crystal  space group  method  remark  result
Ti5Sb  Cmmm  r2SCAN  -  largest atomic moment 0.87 μB; magnetisation 0.00 T; size of the spin polarisation at Fermi level 0.00 %; lead of parallel spins over the best other order -8 meV per magnetic atom
Ga3Co2  P-3m1  r2SCAN  the magnetic order is undecided  largest atomic moment 0.71 μB; magnetisation 0.23 T; size of the spin polarisation at Fermi level 43 %; lead of parallel spins over the best other order 1 meV per magnetic atom
AgFeSe2O8  C2/m  r2SCAN+U  -  largest atomic moment 4.01 μB; magnetisation 0.00 T; lead of parallel spins over the best other order -8 meV per magnetic atom
Fe2MnGe3  Cmmm  r2SCAN  -  largest atomic moment 2.52 μB; magnetisation 0.00 T; size of the spin polarisation at Fermi level 0.00 %; lead of parallel spins over the best other order -8 meV per magnetic atom
fluorite NpO2  -  r2SCAN  -  largest atomic moment 2.69 μB; magnetisation 0.87 T; lead of parallel spins over the best other order 12 meV per magnetic atom
ZrFe4Ge2  Pnnm  r2SCAN  -  largest atomic moment 2.70 μB; magnetisation 1.15 T; size of the spin polarisation at Fermi level 4 %; lead of parallel spins over the best other order 39 meV per magnetic atom
Co3W  P-6m2  r2SCAN  -  largest atomic moment 1.98 μB; magnetisation 0.00 T; size of the spin polarisation at Fermi level 0.00 %; lead of parallel spins over the best other order -5 meV per magnetic atom
perovskite MnRbF3  -  r2SCAN+U  -  largest atomic moment 4.26 μB; magnetisation 0.00 T; lead of parallel spins over the best other order -29 meV per magnetic atom